Calculated properties

Zr₂Cu₃Al (No. 194) by DFT-r2SCAN -> formation energy -0.30 eV per atom
Ca4LaSbTe4 (Cmcm) by DFT-r2SCAN -> formation energy -1.82 eV per atom
PrBeB (No. 194) by DFT-PBE -> formation energy 0.03 eV per atom
Hf2Nb3Ni6Ir9 (R-3m) by DFT-r2SCAN -> formation energy -0.57 eV per atom